Simulation summary

HSE06 run on rutile O₂Sn (P4₂/mnm, tetragonal), Y_Sn, charge 0, spin 1/2, about Cs symmetry, nucleus: Sn with 6 O at 1.99 to 2.15 Å, 2.15 Å from the atom with the most spin (remark: the isotropic part lacks core polarization) finished: isotropic component of the tin-119 hyperfine tensor = 105 MHz, anisotropic ¹¹⁹Sn hyperfine coupling constant b (A∥ = a + 2b) = 5.33 MHz